Calculated properties

gaseous MnI
functional: ωB97M-V//PBE0-D3(BJ)
energy of the broken-symmetry quintet relative to the septet: 21.3 kJ/mol

gaseous MnF
functional: ωB97M(2)//PBE0-D3(BJ)
energy of the broken-symmetry quintet relative to the septet: 51.4 kJ/mol